- ordered Ge0.5Si0.5O2 (No. 113), Sb_Ge, on 1 of 4 sublattice sites: PBEsol (remark: doubtful) substitution energy E_sub 3.36 eV
- In2GaP3 (P3m1), Ge substituting for In (site 2 of 2), 1 in 8: PBE substitution energy E_sub 0.94 eV
- InGa2Al3P6 (No. 6), Ge_Ga (site 2 of 2), on 1 of 4 sublattice sites: PET-OMAD-S (machine-learned potential) substitution energy E_sub 0.88 eV
- ZrTa2C3 (No. 164), vanadium-on-Zr substitution, on 1 of 4 sublattice sites: PBEsol substitution energy E_sub 1.72 eV